Calculations on Ir3 La6 Te1 [P2_1/m, #11] with r2SCAN yield an average atomic basin volume of lanthanum from Bader analysis of 26.0 Å³, an average atomic basin volume of iridium from Bader analysis of 35.8 Å³ and an average atomic basin volume of tellurium from Bader analysis of 45.2 Å³.

With r2SCAN, we obtain for Cr1 Mn1 Mo1 [Imma, #74] a real part of the dielectric constant at a wavelength of 633 nm of 5.6 and an imaginary permittivity ε″ at 633 nm of 37.